First-principles data

We ran r²SCAN on interstitial boron in alpha-quartz silica (space group P3221, trigonal) (charge +3, atom: O with 1 B at 1.51 Å and 2 Si at 1.74 to 1.77 Å, 1.5 Å from the defect) and found that its ground-state Bader charge of O is -1.62 e and its shift in the QTAIM atomic charge of O from its value in the defect-free crystal is 0.00 e. When a calcium dopant on a hafnium site in monoclinic hafnia (defect charge of -2) is calculated with r²SCAN, the mean Bader charge on 2 O atoms at 2.2 Å from the defect centre is -1.28 e, the O QTAIM charge (single atom, 2.3 Å from the defect centre, lower-valued of 2 site types there) is -1.34 e, the Bader charge on a single O atom at 2.3 Å from the defect centre, the higher of 2 distinct values there is -1.28 e, the mean Bader charge on 3 O atoms at 2.4 Å from the defect centre is -1.35 e, the Bader atomic charge at a single Hf site (distance to defect centre: 3.3 Å) is 2.63 e and the mean Bader charge on 5 Hf atoms at 3.4 Å from the defect centre is 2.64 e. We ran r²SCAN on r²SCAN+rVV10 geometries on a surface O atom (bonded to H and 2 Al, and to Zn of the adsorbate; donating 2 H bonds to O; level with the adsorbate-free surface's top heavy atom; one of 2 alike) beside intact adsorbed ZnCl2 on hydroxylated alpha-phase Al2O3 (0001) with 15.3 × 10¹⁴ bridging OH groups per cm² (adsorption density 0.73 nm⁻²) and found that its Bader charge on O in the ground state is -1.48 e, its Q_Bader of O (final state, incl. core-hole charge) is -0.93 e and its highest minus lowest initial-state O 1s core-level shift (CLS) among like atoms is 0.18 eV. We ran r²SCAN on r²SCAN+rVV10 geometries on a surface O atom (bonded to 2 Zr, and to Hf of the adsorbate; level with the adsorbate-free surface's top heavy atom) beside the adsorbed product of the step Hf(NEtMe)4 → Hf(NEtMe)3* + NEtMe* on bare monoclinic-phase ZrO2 (-111) substrate (adsorption density 0.75 nm⁻²) (remark: the product may have lower forms) and found that its Bader charge on O in the ground state is -1.28 e and its Q_Bader of O (final state, incl. core-hole charge) is -0.79 e.